Sc₂YAlSi₄O₁₄ (space group C2, no. 5) / WC (remark: doubtful: it includes the strain energy of another functional's geometry) / energy of mixing ΔE_mix (reference states: ScYSi₂O₇ and ScAlSi₂O₇, both in space group C2): 23.14 meV atom⁻¹